DFT results

| compound | space group | system | functional | remark | result |
|---|---|---|---|---|---|
| Ba4Ga2O7 | No. 14 | hydrogen interstitial (H_{i}) | r²SCAN with HSE06 band edges | - | trap level E_t − E_v (1−/1+) 3.35 eV; trap depth E_c − E_t (1−/1+) 1.70 eV |
| InSb2S4Cl | No. 12 | indium-on-antimony antisite (In_{Sb}), 4i site at (0.45, 0, 0.22), under the growth conditions most favorable for the defect | r²SCAN+rVV10 with HSE06 band edges | further charges may be stable | ΔE_f(q = 0) with the Fermi energy at the VBM 0.71 eV; ΔE_f(q = -1) with the Fermi energy at the VBM 2.31 eV; ΔE_f(q = -2) with the Fermi energy at the VBM 3.90 eV |
| HfCuGa | No. 194 | (10-10) surface, CuGa-terminated, with 2 Hf beneath | DFT-r2SCAN | - | azimuthally averaged tensile surface stress 3.4 N/m |
| monoclinic ZrO2 | P21/c | Mg on Zr's site next to N on O's site | DFT-HSE06 | shallow levels aren't counted | lowest stable charge state -3 e |